Simulation summary

crystal & symmetry & functional & volume [Å³ per atom] \\
\hline
CuClI & No. 2 & r2SCAN & 28 \\
Pd5S & P-1 & r2SCAN & 15 \\